Computed values

PBEsol gives a neutral S vacancy (V(S)) (3-fold site) in Sr2MgB2S6 [C2/m] (cell size N_atoms = 33) a mean outward NN displacement Δr around the defect of 0.019 Å and a largest displacement magnitude among host-lattice atoms of 0.704 Å.